{"formula": "amorphous Si₃N₄ with NH₂ and NH surface densities of 4.3 and 4.3 nm⁻²", "case": "etch step (*N)2SiF2 + HF(g) → (*N)SiF3 + *NH (HF breaking the Si-N back bond, with a neighbouring group of the surface as the proton's relay; once the site has reacted with 1 HF), at the Si atom initially bonded to two F (1.59, 1.60 Å) and two N (1.72, 1.73 Å), 1.73 Å bond cleaved, 1.16 nm² surface cell", "xc": "rev-vdW-DF2//r2SCAN+rVV10", "remark": "not checked against measurements; its edge-sharing tetrahedra may be unusually reactive; one patch of a glass that a learned potential made; one site of one small amorphous model; the surface is metastable, as it has a lower form", "reaction energy from separated reactants to product [eV]": -1.17}
{"formula": "the reaction Si2H6* → 2 SiH3* on Ni-terminated δ-Ni2Si(100) (axes b < a < c) precovered with 5.7 Cl per nm²", "case": "1.05 nm² cell", "xc": "optB88-vdW//rev-vdW-DF2", "remark": "not checked against measurements; the layer rearranges into a higher form than its reference, and a lower one may exist; it may split as it lands", "energy change of the surface reaction, each species adsorbed on its own [eV]": -1.10}
{"formula": "pristine In₀.₅Ga₀.₅As(110) surface", "case": "etch step *InCl2 + Cl2(g) → *InCl2-Cl + Cl (on 1 As and 1 In), where Cl is shared with In (Cl2 splitting its Cl-Cl bond; once the site has reacted with 2 Cl2), simulation cell with a 1.46 nm² cross-section parallel to the surface", "xc": "r2SCAN+rVV10", "remark": "not checked against measurements; a surface atom is also pulled from its site; the alloy is an ordered stand-in; the reacting atom has left the lattice", "reaction energy from the separated reactants to the product [eV]": -1.98}
{"formula": "reaction Ni(acac)2* → Ni(acac)* + acac* on Al-terminated Ni2Al3(10-11)", "case": "acac: acetylacetonate", "xc": "RPBE//rev-vdW-DF2", "remark": "this method puts whole depositions too far uphill", "energy change of the surface reaction, each species adsorbed on its own [eV]": -1.36}
{"formula": "non-crystalline GeSe", "case": "reaction Ge-Ge + H2 → Ge-H + H-Ge of one molecule with one Ge-Ge bond, at one 2.52 Å bond picked as typical, with the attacked Ge bonded to 4 Ge, and the leaving Ge to 2 Se and 2 Ge at angles of 85°, 114° and 120° to the bond", "xc": "PBE0-D3(BJ) on r2SCAN+rVV10 geometries", "remark": "the same calculation in r2SCAN+rVV10 missed its lab check on reaction energies; a learned potential made the glass; other bonds change too", "E(product) − E(empty glass) − E(free molecule) [eV]": 0.73}
{"formula": "Si₂H₆(ads) → 2 SiH₃(ads) on Ir(211) with 12.8 preadsorbed F atoms per nm²", "case": "1.09 nm² of surface per periodic cell", "xc": "r2SCAN+rVV10//rev-vdW-DF2", "remark": "not checked against measurements; the layer rearranges into a higher form than its reference, and a lower one may exist; a pose with a barely broken bond is lower; an adsorbed state may be short-lived; it may split as it lands", "energy change of the surface reaction, each species adsorbed on its own [eV]": -2.03}
{"formula": "surface dissociation step SiF₂CH₃* + * → SiFCH₃* + F* on Si/Ti-terminated Ti₅Si₃(0001)", "xc": "RPBE//rev-vdW-DF2", "remark": "not checked against measurements; the program warned about an electronic state", "energy change of the surface reaction, each species adsorbed on its own [eV]": -0.48}
{"formula": "bare amorphous Al2O3", "case": "ligand transfer O* + NbF5 → O-NbF4* + F*, which hands F to a top Al atom (originally bonded to 3 O), 1.11 nm² cell", "xc": "ωB97M-V//r2SCAN+rVV10", "remark": "not checked against measurements; one patch of a glass that a learned potential made; the ligand ends on another atom", "ΔE_rxn (separated reactants → product, most favourable site found) [eV]": -3.62}
{"formula": "the reaction Co(iPr-amd)2* + H* → Co(iPr-amd)* + HiPr-amd* on Co/Si-terminated CoSi2(110)", "case": "HiPr-amd: N,N'-diisopropylacetamidine, iPr-amd: N,N'-diisopropylacetamidinate", "xc": "r2SCAN+rVV10//rev-vdW-DF2", "remark": "this method puts whole depositions too far uphill", "energy change of the surface reaction, each species adsorbed on its own [eV]": -3.11}
{"formula": "AlN(10-10), with one NH2 on each top Al and one H on each top N", "case": "reaction N-H* + N-Ta(NH2)4* → (N)2Ta(NH2)3* + NH3 (condensation; following N-H* + TaCl5 → N-TaCl4* + HCl and then N-TaCl4* + NH3 → N-TaCl3(NH2)* + HCl and then N-TaCl3(NH2)* + NH3 → N-TaCl2(NH2)2* + HCl and then N-TaCl2(NH2)2* + NH3 → N-TaCl(NH2)3* + HCl and then N-TaCl(NH2)3* + NH3 → N-Ta(NH2)4* + HCl; the grafted Ta is bonded to one N of the surface), 0.93 nm² cell", "xc": "RPBE//r2SCAN+rVV10", "remark": "not checked against measurements; a surface group had already gained or lost an atom, unlike in the equation; the initial surface has a lower form; the starting fragment isn't quite the equation's", "reaction energy ΔE_r to the isolated products [eV]": 0.34, "reaction energy to the separated products at the best site found [eV]": -0.47, "reaction energy, final state = products on the surface before desorption [eV]": 0.06}
{"formula": "non-crystalline LaAlO₃", "case": "reaction La-O + HBr → La-Br + H-O of one molecule with one La-O bond, a single bond of length 2.79 Å selected for low TS energy, target La bound to 6 O, departing O bound to 4 La at 87°, 127° and 130° from the bond", "xc": "PBE0-D3(BJ) on r2SCAN+rVV10 geometries", "remark": "the same calculation in r2SCAN+rVV10 missed its lab check on reaction energies; a learned potential made the glass; other bonds change too; the search is unsure in glasses with a metal; the molecule falls apart with no barrier; the attacked bond doesn't fully break", "E(product) − E(empty glass) − E(free molecule) [eV]": -1.29}
{"formula": "the reaction CH3CH2CH2N(CH3)CH3* → CH3CHCH2N(CH3)CH3* + H* on Ni/Si-terminated NiSi(010) (axes b < a < c)", "xc": "rev-vdW-DF2", "remark": "not checked against measurements", "energy change of the surface reaction, each species adsorbed on its own [eV]": -0.64}
{"formula": "surface reaction cyclo[CH(SiCl₂)CHCHCHCH]* → (Cp)* + SiCl₂* over the (131) surface of C54-type TiSi₂, Si/Ti-terminated, axis setting a < b < c", "xc": "rev-vdW-DF2", "remark": "not checked against measurements", "energy change of the surface reaction, each species adsorbed on its own [eV]": -1.27}
{"formula": "splitting of chemisorbed MoO₂I into adsorbed MoOI and an oxygen adatom on Si-terminated Mo₅Si₃(110)", "xc": "RPBE//rev-vdW-DF2", "remark": "this method puts whole depositions too far uphill", "energy change of the surface reaction, each species adsorbed on its own [eV]": -0.42}
{"formula": "RuH_ad → Ru_ad + H_ad on RuAl (110) (Al/Ru termination)", "xc": "RPBE//rev-vdW-DF2", "remark": "this method puts whole depositions too far uphill", "energy change of the surface reaction, each species adsorbed on its own [eV]": -0.31}
{"formula": "the reaction Mo(PF3)3* → Mo(PF3)2* + PF3* on Mo/N-terminated β-Mo2N(001)", "xc": "RPBE//rev-vdW-DF2", "remark": "this method puts whole depositions too far uphill", "energy change of the surface reaction, each species adsorbed on its own [eV]": 0.61}
{"formula": "the reaction Ru(dmbd)(CO)3* + O* → Ru(CO)3* + CH3C(CH2)C(CH3)CH2O* on Ru(10-15)", "case": "dmbd: 2,3-dimethylbutadiene", "xc": "optB88-vdW//rev-vdW-DF2", "remark": "this method puts whole depositions too far uphill", "energy change of the surface reaction, each species adsorbed on its own [eV]": 0.23}
{"formula": "reaction Rh(MeCp)* + O* → Rh* + cyclo[C(CH3)(O)CHCHCHCH]* on Rh(100)", "xc": "RPBE//rev-vdW-DF2", "remark": "this method puts whole depositions too far uphill; a ligand is bound by another atom than usual; an adsorbate's ring lies on the surface, and has nearly left its metal", "energy change of the surface reaction, each species adsorbed on its own [eV]": 0.31}
{"formula": "non-crystalline Hf₂Si₂O₅N₂", "case": "reaction Si-O + HBr → Si-Br + H-O of one molecule with one Si-O bond, for one 1.64 Å Si–O bond chosen for its low-energy transition state, attacked Si coordinated by 4 O, leaving O by 2 Si, Si–O–Si angle 135°", "xc": "r2SCAN+rVV10", "remark": "this method missed its lab check on reaction energies; a learned potential made the glass; other bonds change too; the search is unsure in glasses with a metal; the molecule splits at another bond first", "E(product) − E(empty glass) − E(free molecule) [eV]": 0.94}
{"formula": "elementary step ZrI₄(ads) + AlI₂(ads) → AlI₃(ads) + ZrI₃(ads) on Al-terminated D0_23 ZrAl₃(110)", "xc": "rev-vdW-DF2", "remark": "this method puts whole depositions too far uphill", "energy change of the surface reaction, each species adsorbed on its own [eV]": 0.35}
{"formula": "hydroxylated wurtzite ZnO(0001), OH_br density = 5.6 nm⁻² (br = bridging)", "case": "reaction OH* + AcOH → OAc* + H2O (surface group's replacement), cell cross-section 1.08 nm² parallel to the surface", "xc": "ωB97M-V//r2SCAN+rVV10", "remark": "not checked against measurements; the polar slab has an unscreened field; the product isn't quite the equation's", "energy of reaction between isolated reactants and isolated products [eV]": -0.96, "pre-desorption reaction energy, from separated reactants to adsorbed products [eV]": -2.06, "E_des (product) [eV]": 1.10}
{"formula": "reaction Al(CH3)* → Al* + CH3* on Al-terminated Al3Ti(110) precovered with 5.7 Al(CH3) per nm²", "case": "1.4 nm² of surface per periodic cell", "xc": "r2SCAN+rVV10//rev-vdW-DF2", "remark": "this method puts whole depositions too far uphill; the layer rearranges into a lower form than its reference; the layer has a lower arrangement that the search missed; the search may have missed a lower arrangement of the layer", "energy change of the surface reaction, each species adsorbed on its own [eV]": -0.01}
{"formula": "otherwise clean Si(001)-2×1 with rebonded SB steps", "case": "reaction GeH3* → GeH2* + H* (decomposition of an adsorbed fragment; the group's H moves to a surface Si atom that is two bonds from its site, and its Ge atom bonds to a surface Si atom that is bonded to its site) at two neighbouring rebonded atoms at a step's foot (Si-GeH3 and Si-H), 4.73 nm² cell", "xc": "r2SCAN+rVV10", "remark": "not checked against measurements; a bare dimer is flat rather than buckled in some state; its electronic state is in doubt; the steps were kept buckled, though a level form with spins is lower in some methods", "reaction energy (ΔE_rxn) [eV]": -0.83}
{"formula": "MoO₂I* → MoOI* + O* on Mo(111)", "xc": "rev-vdW-DF2", "remark": "this method puts whole depositions too far uphill; a pose with a barely broken bond is lower", "energy change of the surface reaction, each species adsorbed on its own [eV]": 0.10}
{"formula": "non-crystalline La₂Si₂O₇", "case": "reaction La-O + CH3OH → La-OCH3 + H-O of one molecule with one La-O bond, one typical site: 2.74 Å bond, attacked La with 7 O neighbors, leaving O with 4 La neighbors, angles to the bond 94°, 105° and 133°", "xc": "rev-vdW-DF2 on r2SCAN+rVV10 geometries", "remark": "the same calculation in r2SCAN+rVV10 missed its lab check on reaction energies; a learned potential made the glass; other bonds change too; the search is unsure in glasses with a metal", "E(product) − E(empty glass) − E(free molecule) [eV]": 0.89}
{"formula": "F-terminated Si₀.₅Ge₀.₅(100)-(2×1) with one F per dimer atom", "case": "etch step (*Ge)(*GeF)(*Si)SiF + H(g) → (*Ge)(*GeF)SiHF + *Si• (H• breaking the Si-Si back bond), at a site with one Si that starts bonded to F at 1.59, Si at 2.35, Ge at 2.39 and Ge at 2.47 Å, whose 2.35 Å bond breaks, 1.22 nm² cell", "xc": "HSE06-D3(BJ)//r2SCAN+rVV10 with a ωB97M-V cluster correction", "remark": "not checked against measurements; one random arrangement of the alloy", "reaction energy from separated reactants to product [eV]": -1.13}
{"formula": "clean GaSb(110)", "case": "etch step SF4(g) → F (on 1 Ga) + SF3 (on 1 Sb) (SF4 breaking its S-F bond), computational cell spanning 1.58 nm² in the surface plane", "xc": "r2SCAN+rVV10", "remark": "not checked against measurements", "reaction energy from separated reactants to product [eV]": -0.78}
{"formula": "cleavage of SiH₃CH₃* into SiH₂CH₃* and H* on CoSi(100) with Co/Si termination and 1.9 preadsorbed EtCp per nm²", "case": "1.56 nm² of surface per periodic cell", "xc": "RPBE//rev-vdW-DF2", "remark": "not checked against measurements; it may split as it lands", "energy change of the surface reaction, each species adsorbed on its own [eV]": -0.43}
{"formula": "surface step CH₃NH* → CH₃* + NH* on aluminum/copper-terminated θ-CuAl₂(101)", "xc": "rev-vdW-DF2", "remark": "not checked against measurements", "energy change of the surface reaction, each species adsorbed on its own [eV]": -0.36}
{"formula": "reaction [CH₃][N]1[Si]2[N]([CH₃])[C]12[CH₃]* → cyclo[C(CH₃)N(CH₃)SiN(CH₃)]* on Ni(111)", "xc": "rev-vdW-DF2", "remark": "not checked against measurements", "energy change of the surface reaction, each species adsorbed on its own [eV]": 0.43}
{"formula": "otherwise clean Ge(001)-2×1", "case": "reaction B(C2H5)2* → BC2H5* + H* + C2H4(g) (β-hydride elimination; the group's β H atom goes to a surface Ge atom that is three or more bonds from its site) at the two atoms of one dimer (Ge-B(C2H5)2 and Ge-H), 2.56 nm² cell", "xc": "HSE06-D3(BJ)//r2SCAN+rVV10", "remark": "not checked against measurements", "reaction energy ΔE_r to the isolated products [eV]": 2.62}
{"formula": "amorphous Zn2SiO4", "case": "reaction Zn-O + HCl → Zn-Cl + H-O of one molecule with one Zn-O bond, at one 3.36 Å bond picked for a low transition state, with the attacked Zn bonded to 3 O, and the leaving O to 1 Si and 2 Zn at angles of 64°, 113° and 139° to the bond", "xc": "r2SCAN on r2SCAN+rVV10 geometries", "remark": "the same calculation in r2SCAN+rVV10 missed its lab check on reaction energies; a learned potential made the glass; other bonds change too; the search is unsure in glasses with a metal; the molecule falls apart with no barrier; the attacked bond doesn't fully break; counted from a lower form of the glass", "E(product) − E(empty glass) − E(free molecule) [eV]": -1.66}